{"formula": "α-quartz silicon(IV) oxide", "sg": "P3221", "case": "S-H pair (S_O–H_i), charge +1, C1 symmetry, local vibrational mode: the highest of 2, mainly a stretch of S-H", "xc": "DFT-r2SCAN", "remark": "rough, as the stretch pulls hard on its neighbours", "change in harmonic wavenumber upon deuteration at the defect's H site [cm⁻¹]": -681.3, "harmonic isotopic frequency ratio ω_H/ωD (D substituted for the H atom of the defect)": 1.390, "vibrational isotope shift Δν in the harmonic approximation with one S lying 1.36 Å from the defect's H changed from ³²S to ³⁴S [cm⁻¹]": -2.2}
{"formula": "the third transition state in the aqueous cleavage of the Si-N bond of Si(NHSiH3)2F-NHSiH3 (a cluster model of silicon nitride) by HF with H3PO4", "case": "3 further explicit waters, etchant at 1 mol/L, its parts already together, associative path; at this point: Si-O forms", "xc": "B3LYP-D4/C-PCM", "interatomic distance r(Si-N) for the bond to the departing group [angstrom]": 1.872, "unsigned wavenumber of the imaginary mode [cm⁻¹]": 76, "forming Si–O bond distance [angstrom]": 2.812, "angle between the forming bond and the leaving-group bond [degrees]": 75}
{"formula": "reaction Ru(cyclo[C(CHCH3)CHCHCHCH])(EtCp)* → Ru(EtCp)* + cyclo[C(CHCH3)CHCHCHCH]* on Al-terminated RuAl(100)", "xc": "harmonic transition-state theory on r²SCAN+rVV10//rev-vdW-DF2", "remark": "the same calculation in rev-vdW-DF2 missed its lab check on barriers", "base-10 logarithm of the per-site reverse rate constant in s⁻¹ at 300 °C and unit coverages": 1.2}
{"formula": "splitting of surface-bound Ta(HBr)(NH2)Br3 into surface-bound Ta(NH2)Br3 and HBr on the nitrogen-terminated (10-11) face of the epsilon phase of TaN", "xc": "RPBE//rev-vdW-DF2", "remark": "this method puts whole depositions too far uphill", "ΔrE for separately adsorbed species [eV]": -0.59}
{"formula": "previously adsorbate-free (100) face of MgO loaded with 8.5 HBr per square nanometer", "case": "simulation cell with a 1.41 nm² cross-section parallel to the surface", "xc": "r²SCAN+rVV10", "remark": "a rebuilt layer, which a real surface needn't reach", "q_O from Bader analysis before modification, averaged over surface O that will bond to 1 added H [e]": -1.74, "mean Bader charge of surface O bonded to 1 added H, after modification [e]": -1.49, "initial mean bond distance to back-bonded Mg neighbors, intact bonds, for surface O that takes up 1 added H [angstrom]": 2.104, "⟨d(O–Mg)⟩ of the intact back bonds after modification for surface O bonded to 1 of the added H atoms [angstrom]": 2.108}
{"formula": "Al(CH3CH(CH2)CH3)2* + RhCl3* → Al(CH3CH(CH2)CH3)2Cl* + RhCl2* on the Al/Rh-terminated RhAl(110) surface", "xc": "RPBE//rev-vdW-DF2", "remark": "this method puts whole depositions too far uphill; an adsorbate has partly split", "ΔrE for separately adsorbed species [eV]": -0.90}
{"formula": "reaction Ru(CH3)Cp(CO)2* → Ru(cyclo[CCHCHCHCH])(CH3)(CO)2* + H* on Ru(0001)", "xc": "harmonic transition-state theory on rev-vdW-DF2", "remark": "this method missed its lab check on barriers; it probably has a faster way to split", "log10 of the forward rate constant in s⁻¹ at 200 °C": 11.9, "log10 of the forward rate constant in s⁻¹ at 300 °C": 12.0, "log10 of the forward rate constant in s⁻¹ at 400 °C": 12.1, "base-10 logarithm of the per-site reverse rate constant in s⁻¹ at 300 °C and unit coverages": -2.7, "log10 of the reaction probability per gas-surface collision at 300 °C": 0.0}
{"formula": "SiH4 on the fully Si–Cl terminated Si(111) surface", "case": "coverage 0.87 × 10¹⁴ cm⁻², molecular state", "xc": "r²SCAN+rVV10", "remark": "not checked against measurements", "binding energy to the surface (negative if bound) [eV]": -0.14}